ZrNb2 [Fd-3m], neutral Nb vacancy, 24-atom cell, Zr-rich
functional: DFT (PBEsol)
E_form: 1.49 eV

Ga5AlP2As4 [Pm], neutral P-on-As antisite (site 3 of 4), 24-atom cell, from the pure elements
functional: DFT (PBEsol)
E_form: -0.20 eV

ordered GaSe0.25S0.75 [#44], neutral sulfur antisite on the selenium site, 32-atom supercell, referenced to the pure elements
functional: PBE+D3
remark: doubtful: it includes the strain energy of another functional's geometry
E_form: -0.32 eV

Be4NiSi [#216], neutral beryllium antisite on the silicon site, 24-atom supercell, referenced to the pure elements
functional: MACE-MPA-0 (machine-learned potential)
E_form: -0.92 eV

CaNi2P2 [I4/mmm], neutral Ca vacancy, 25-atom cell, from the pure elements
functional: DFT (PBEsol)
E_form: 3.43 eV

Ga2NAs [#156], neutral gallium vacancy defect (4-fold site), 36-atom supercell, referenced to the pure elements
functional: PET-OMat-S (machine-learned potential)
E_form: 0.94 eV

Ga3Al3As5Sb [#1], neutral interstitial hydrogen atom, 24-atom supercell, referenced to the pure elements
functional: r2SCAN meta-GGA
remark: doubtful
E_form: 1.83 eV

CaZn2P2 [P-3m1], neutral Zn vacancy, 30-atom cell, from the pure elements
functional: PET-OMat-S (machine-learned potential)
E_form: 1.94 eV

TiNbSi4 [#22], neutral titanium antisite on the niobium site, 36-atom supercell, referenced to the pure elements
functional: DFT (PBEsol)
E_form: -0.08 eV

ordered Al0.75In0.25P0.25As0.75 [#38], neutral arsenic antisite on the indium site, 32-atom supercell, referenced to the pure elements
functional: DFT-LDA
remark: doubtful: it includes the strain energy of another functional's geometry
E_form: 1.79 eV

TiSnSe4 [P-3m1], neutral Ti vacancy, 24-atom cell, from the pure elements
functional: rev-vdW-DF2
remark: doubtful: it includes the strain energy of another functional's geometry
E_form: 4.91 eV

Zr3CN2 [#2], neutral interstitial nitrogen, 24-atom supercell, referenced to the pure elements
functional: r2SCAN meta-GGA
remark: doubtful: it includes the strain energy of another functional's geometry
E_form: 2.33 eV

Hf2ZrW3N6 [#174], neutral tungsten vacancy defect (6-fold site), 36-atom supercell, referenced to the pure elements
functional: DFT (PBEsol)
E_form: 2.61 eV

InAl3O6 [R3], neutral O vacancy (4-fold site), 40-atom cell, from the pure elements
functional: r2SCAN meta-GGA
remark: doubtful: it includes the strain energy of another functional's geometry
E_form: 5.29 eV

Heusler TiAlRu2 [#225], neutral aluminum vacancy defect, 32-atom supercell, referenced to the pure elements
functional: DFT (PBEsol)
E_form: 5.06 eV

In2AlP2As [#156], neutral aluminum antisite on the arsenic site, 24-atom supercell, referenced to the pure elements
functional: DFT (PBE)
remark: doubtful
E_form: 1.84 eV

CrB-type TaB, neutral interstitial boron, Ta-rich limit, 28-atom supercell
functional: SevenNet-0 (machine-learned potential)
E_form: 3.14 eV

ZrTa2Si6 [C222], neutral Si vacancy (10-fold site), 36-atom cell, from the pure elements
functional: DFT (PBE)
E_form: 2.62 eV

corundum-type Ga2O3, neutral gallium vacancy defect, Ga-rich limit, 40-atom supercell
functional: DFT (PBEsol)
E_form: 9.28 eV

Pb3Se2Te [#71], neutral lead vacancy defect (site 2 of 2), 30-atom supercell, referenced to the pure elements
functional: PET-OMAD-S (machine-learned potential)
E_form: 1.50 eV

Rh3IrO8 [#12], neutral rhodium vacancy defect (site 2 of 2), 24-atom supercell, referenced to the pure elements
functional: MACE-MPA-0 (machine-learned potential)
E_form: 4.15 eV

InS [R3m], neutral In vacancy (site 2 of 2), 28-atom cell, S-rich
functional: PBE+D3(BJ)
E_form: 1.64 eV

BaZrO3 [#140], neutral barium vacancy defect, 30-atom supercell, referenced to the pure elements
functional: DFT (PBE)
E_form: 8.34 eV

TiCoNi2Al2 [#38], neutral nickel vacancy defect (next to 6 Al, 2 Co, 4 Ni and 2 Ti), 24-atom supercell, referenced to the pure elements
functional: DFT (PBE)
remark: doubtful: it includes the strain energy of another functional's geometry
E_form: 1.10 eV